compound, symmetry, case, functional, result
rhombohedral LaYSeS, No. 160, "indium-for-yttrium substitution, 1 out of 7", PBEsol, density of states within about 0.4 eV of the Fermi energy 0.454 states/eV per atom
trigonal Fe2Si, No. 164, -, PBEsol, density of states within about 0.4 eV of the Fermi energy 0.671 states/eV per atom; spin polarization ratio near the Fermi energy 22.53 %; max. atomic spin moment m_s 2.551 μB
tetragonal Ba2LaTi2O7, No. 139, "neutral interstitial carbon atom, simulation box of 24 atoms", PBEsol, density of states within about 0.4 eV of the Fermi energy 0.158 states/eV per atom
cubic Ni4AuS8, No. 216, "neutral gold antisite on the nickel site, simulation box of 26 atoms", HSEsol, density of states within about 0.4 eV of the Fermi energy 0.407 states/eV per atom